DFT-PBEsol predicts that WNbO4 [Cmmm] has a formation energy from the elements of -2.27 eV/atom.